First-principles data

Calculations on ZnBe2Te3 (space group Cc) with r2SCAN+rVV10 yield a formation energy of -0.48 eV per atom.

With r2SCAN+rVV10, we obtain for Ni8Si2As (space group No. 12) a formation energy of -0.35 eV per atom.

Calculations on Ca8La8Mn7Fe8NbO48 (space group No. 1) with r2SCAN+U yield a formation energy of -2.76 eV per atom.

Calculations on Ni3SiB (space group No. 12) with r²SCAN yield a formation energy of -0.36 eV per atom.

With r²SCAN, we obtain for AgMg2InSe4 (space group No. 31) a formation energy of -1.00 eV per atom.

With r²SCAN, we obtain for Ca6MgAg2 (space group No. 71) a formation energy of -0.17 eV per atom.

With r²SCAN, we obtain for SrLa4Pt4 (space group No. 62) a formation energy of -1.09 eV per atom.

With r²SCAN, we obtain for Tm3S4 (space group No. 65) a formation energy of -2.37 eV per atom.